Computed values

formula	symmetry	case	theory	remark	result
Co2Pt2Ni3Al7	P4/mmm	-2% biaxial strain in the (001) plane	SevenNet-0 (machine-learned potential)	-	energy relative to the unstrained cell 2.870 meV/atom; mean in-plane stress, positive in tension -1.883 GPa
Hg4Se3Te	R3m	-2% biaxial strain in the (0001) plane	Stillinger-Weber (force field)	-	energy relative to the unstrained cell 5.587 meV/atom; mean in-plane stress, positive in tension -1.520 GPa
Mg$_{3}$Y$_{4}$Co$_{2}$	P2/m	under uniaxial strain of -1.5% in the [100] direction	SevenNet-0 (machine-learned potential)	-	energy relative to the unstrained cell 0.704 meV/atom; uniaxial stress, positive in tension -0.653 GPa
TiAu$_{4}$	I4/m	under uniaxial strain of +1% in the [100] direction	PET-OMAD-S (machine-learned potential)	-	energy relative to the unstrained cell 0.430 meV/atom; uniaxial stress, positive in tension 0.875 GPa
Mo$_{2}$SSe$_{3}$	P3m1	+3% equibiaxial strain in (0001), other strain components zero	PET-OMat-S+D3(BJ) (machine-learned potential)	-	energy relative to the unstrained cell 23.89 meV/atom; mean in-plane stress, positive in tension 6.328 GPa
Ni$_{2}$Au$_{3}$CuSn$_{6}$	P$\bar{3}$1m	+1% equibiaxial strain in (0001), other strain components zero	MACE-MPA-0 (machine-learned potential)	-	energy relative to the unstrained cell 2.281 meV/atom; mean in-plane stress, positive in tension 1.718 GPa
coesite (silicon dioxide)	C2/c	uniaxial [001] strain of -2.4%, laterally clamped	BKS (force field)	-	energy relative to the unstrained cell 3.541 meV/atom; uniaxial stress, positive in tension -4.099 GPa
Zn$_{7}$HgSe$_{7}$Te	P3m1	under uniaxial strain of +1% in the [0001] direction	PET-OMat-S (machine-learned potential)	-	energy relative to the unstrained cell 0.674 meV/atom; uniaxial stress, positive in tension 0.851 GPa
Mg$_{2}$CdZnO$_{4}$	Pm	under uniaxial strain of +1.6% in the [100] direction	DFT (PBEsol)	-	energy relative to the unstrained cell 0.942 meV/atom; uniaxial stress, positive in tension 1.701 GPa
GeSiO$_{4}$	I4$_{1}$md	biaxially strained by +1.5% in the (001) plane	DFT (PBEsol)	-	energy relative to the unstrained cell 4.861 meV/atom; mean in-plane stress, positive in tension 5.745 GPa
Sc$_{5}$AlGaN$_{7}$	R3m	-1.5% equibiaxial strain in (0001), other strain components zero	DFT (r2SCAN)	-	energy relative to the unstrained cell 9.221 meV/atom; mean in-plane stress, positive in tension -9.066 GPa
LiZn$_{2}$GaS$_{4}$	I$\bar{4}$2m	biaxially strained by -2.4% in the (100) plane	DFT (r2SCAN)	-	energy relative to the unstrained cell 6.307 meV/atom; mean in-plane stress, positive in tension -2.178 GPa
NiAg$_{2}$CuO$_{4}$	P2/m	biaxially strained by -0.5% in the (001) plane	DFT (PBEsol)	doubtful	energy relative to the unstrained cell 0.552 meV/atom; mean in-plane stress, positive in tension -1.197 GPa
Zn$_{2}$GaAl	C2/m	+2.4% equibiaxial strain in (001), other strain components zero	DFT (r2SCAN)	doubtful	energy relative to the unstrained cell 11.02 meV/atom
copper(II) metaarsenite (CuAs$_{2}$O$_{4}$)	P4$_{2}$/mbc	biaxially strained by -0.75% in the (110) plane	PET-OMat-S+D3(BJ) (machine-learned potential)	-	energy relative to the unstrained cell 0.519 meV/atom; mean in-plane stress, positive in tension -0.764 GPa
Bi2Se3	P31c	-1% biaxial strain in the (10-10) plane	DFT (r2SCAN)	-	energy relative to the unstrained cell 0.914 meV/atom; mean in-plane stress, positive in tension -0.460 GPa